Simulation summary

| Crystal | Space group | System | Theory | Remark | Result |
|---|---|---|---|---|---|
| HfZrO4 | Pc | Al on Hf's site next to Ti on Hf's site, polar orthorhombic phase, Hf and Zr in alternate (001) planes, charge 0, spin 1/2, about C1 symmetry, nucleus: O with 1 Al at 2.02 Å, 1 Hf at 2.05 Å, 1 Zr at 2.19 Å and 1 O at 2.26 Å, 2.26 Å from the atom with the most spin | HSE06 | a lower, rearranged state exists | ¹⁷O hyperfine coupling (Axx + Ayy + Azz)/3 -59.2 MHz; A_dip(¹⁷O) (A∥ = A_iso + 2A_dip) -38.0 MHz; ¹⁷O quadrupole coupling constant -2.61 MHz; electric field gradient asymmetry parameter 0.45; net spin within the atom's Voronoi cell 0.227 electrons; spin-up minus spin-down s occupation in the atom's PAW sphere 0.009 electrons |
| polar orthorhombic HfO2 | Pca21, No. 29 | (Si_Hf + Zr_Hf) complex, charge -1, spin 1/2, about C1 symmetry, nucleus: O with 1 Si at 1.71 Å and 2 Hf at 2.11 to 2.23 Å, 1.71 Å from the atom with the most spin | DD-PBE0 on HSE06 geometries | the electron may be partly the host's own | ¹⁷O hyperfine coupling (Axx + Ayy + Azz)/3 -52.4 MHz; A_dip(¹⁷O) (A∥ = A_iso + 2A_dip) -7.71 MHz; ¹⁷O quadrupole coupling constant 3.26 MHz; net spin within the atom's Voronoi cell 0.049 electrons |
| alpha-Al2O3 | R-3c | Ir on Al's site, charge +1, spin 1/2, about C3 symmetry, nucleus: O with 3 Al at 1.88 to 2.07 Å and 1 Ir at 1.99 Å, 1.99 Å from the atom with the most spin, mean of 3 alike | PBEsol on HSE06 geometries | - | ¹⁷O hyperfine coupling (Axx + Ayy + Azz)/3 -1.96 MHz; A_dip(¹⁷O) (A∥ = A_iso + 2A_dip) -6.06 MHz; ¹⁷O quadrupole coupling constant -4.01 MHz; net spin within the atom's Voronoi cell 0.036 electrons |
| quartz (SiO2) | P3221, No. 154 | (B_Si + Na_i) complex, charge -1, spin 1/2, about C1 symmetry, nucleus: O with 2 Si at 1.61 to 1.71 Å, 1.71 Å from the atom with the most spin | PBEsol on HSE06 geometries | this charge is never the stable one | ¹⁷O hyperfine coupling (Axx + Ayy + Azz)/3 -112 MHz; A_dip(¹⁷O) (A∥ = A_iso + 2A_dip) -20.5 MHz; ¹⁷O quadrupole coupling constant -3.48 MHz; net spin within the atom's Voronoi cell 0.140 electrons |
| m-ZrO2 | - | point defect Fe_Zr, charge -2, spin 2, about C1 symmetry, nucleus: O with 3 Zr at 2.11 to 2.21 Å and 1 Fe at 2.24 Å, 2.24 Å from the atom with the most spin, mean of 2 alike | PBEsol on HSE06 geometries | - | ¹⁷O hyperfine coupling (Axx + Ayy + Azz)/3 -7.80 MHz; A_dip(¹⁷O) (A∥ = A_iso + 2A_dip) -1.47 MHz; ¹⁷O quadrupole coupling constant -0.86 MHz; net spin within the atom's Voronoi cell 0.038 electrons |
| tetragonal SrTiO3 | I4/mcm | Mo on Ti's site, charge +1, spin 1/2, about C1 symmetry, nucleus: O with 1 Mo at 1.94 Å, 1 Ti at 2.02 Å and 2 Sr at 2.72 to 2.76 Å, 1.94 Å from the atom with the most spin | HSE06 | some of the distortion may be the host's own | ¹⁷O hyperfine coupling (Axx + Ayy + Azz)/3 -0.90 MHz; A_dip(¹⁷O) (A∥ = A_iso + 2A_dip) -9.23 MHz; ¹⁷O quadrupole coupling constant -1.91 MHz; electric field gradient asymmetry parameter 0.88; net spin within the atom's Voronoi cell 0.060 electrons; integrated p spin density inside the atomic PAW sphere 0.033 electrons |
| tetragonal HfSiO4 | I41/amd, No. 141 | (N_O + P_Si) complex, charge +1, spin 1/2, about Cs symmetry, nucleus: O with 1 P at 1.54 Å and 2 Hf at 2.21 to 2.36 Å, 2.66 Å from the atom with the most spin, mean of 2 alike | DD-PBE0 on HSE06 geometries | - | ¹⁷O hyperfine coupling (Axx + Ayy + Azz)/3 -2.99 MHz; A_dip(¹⁷O) (A∥ = A_iso + 2A_dip) -5.24 MHz; ¹⁷O quadrupole coupling constant -5.45 MHz; net spin within the atom's Voronoi cell 0.026 electrons |
| wurtzite ZnO | - | (Li_Zn + V_O) complex, charge 0, spin 1/2, about Cs symmetry, nucleus: O with 4 Zn at 1.94 to 2.00 Å, 3.22 Å from the atom with the most spin, mean of 2 alike | HSE06 | this charge is never the stable one | ¹⁷O hyperfine coupling (Axx + Ayy + Azz)/3 -24.9 MHz; A_dip(¹⁷O) (A∥ = A_iso + 2A_dip) -5.01 MHz; ¹⁷O quadrupole coupling constant -0.79 MHz; electric field gradient asymmetry parameter 0.15; net spin within the atom's Voronoi cell 0.032 electrons; spin-up minus spin-down s occupation in the atom's PAW sphere 0.003 electrons |
| rutile TiO2 | - | point defect Pt_Ti, charge +1, spin 1/2, about C1 symmetry, nucleus: O with 3 Ti at 1.92 to 2.05 Å, 2.77 Å from the atom with the most spin | HSE06 | - | ¹⁷O hyperfine coupling (Axx + Ayy + Azz)/3 -1.80 MHz; A_dip(¹⁷O) (A∥ = A_iso + 2A_dip) -2.57 MHz; net spin within the atom's Voronoi cell 0.013 electrons; integrated p spin density inside the atomic PAW sphere 0.013 electrons |
| monoclinic Ga2O3 | - | (Al_Ga + Be_Ga) complex, charge +1, spin 1, on the Ga site with 4 O at a mean 1.84 Å and the Ga site with 6 O at a mean 2.00 Å, about C1 symmetry, nucleus: O with 1 Be at 1.73 Å and 2 Ga at 1.93 to 2.13 Å, 2.67 Å from the atom with the most spin | r²SCAN on HSE06 geometries | in a test radical the isotropic part was over 25% off the all-electron value | ¹⁷O hyperfine coupling (Axx + Ayy + Azz)/3 -48.7 MHz; A_dip(¹⁷O) (A∥ = A_iso + 2A_dip) -51.7 MHz |